{"compound": "MgS", "space_group": "Pm-3n", "method": "r²SCANh", "E_form [eV per atom]": -1.58, "experiment": "MgS (Fm-3m): formation enthalpy = -345.8 kJ/mol (298 K)"}
{"compound": "T2-Nb5SiB2", "method": "DFT (PBE)", "mass per unit volume [g/cc]": 7.48, "energy relative to competing phases [meV atom⁻¹]": -24, "E_coh per atom [eV per atom]": 7.17, "DOS at the Fermi level [per eV per atom]": 0.42}
{"compound": "delafossite AgCrO2", "space_group": "R-3m, rhombohedral", "method": "r²SCAN+U", "bulk modulus [GPa]": 162}
{"compound": "CsMn2PSe", "space_group": "I4mm, tetragonal", "method": "r²SCAN+rVV10", "maximum altermagnetic spin splitting [eV]": 0.97, "average altermagnetic spin splitting [eV]": 0.385, "energy of the lowest non-altermagnetic order relative to the lowest altermagnetic order [meV per magnetic atom]": 1.5}